Simulation summary

We ran PBE on a (0001)-oriented dhcp Cu surface (6.3 Å film) and found that its mean nearest-neighbor separation is 2.551 angstrom, its extent of the slab's atomic coordinates along the surface normal is 4.143 angstrom and its closest atom–atom distance is 2.551 angstrom.
We ran HSE06 on the (100) surface of SiGe in Pnma (13.1 Å film, hydrogen-capped) and found that its ionization energy is 4.75 eV.